DFT results

formula & symmetry & method & remark & result \\
\hline
hydroxylborite (Mg$_3$BO$_6$H$_3$) & - & HSE & - & electronic permittivity 2.56; refractive index 1.60; birefringence 0.031; reflectance below the gap 0.053; electronic polarisability 9.05 Å³ per formula unit \\
orthorhombic Ba$_2$SiN$_2$ & Cmce & r²SCAN + SOC & The undoped crystal's own electrons and holes change the coefficient by 10 μV/K or more up to 10²⁰ per cm³ at 300 K, up to 10²⁰ at 600 K and up to 10²¹ at 900 K, and the second set's often at heavier doping and lower temperature too. Those values, of which some even have their sign reversed, hang on the overlap, and on giving electrons and holes the same relaxation time. r2SCAN can close a real gap & undoped conductivity over relaxation time (300 K) 11 ×10¹⁸ per Ω m s; undoped conductivity over relaxation time (600 K) 20 ×10¹⁸ per Ω m s; undoped conductivity over relaxation time (900 K) 27 ×10¹⁸ per Ω m s \\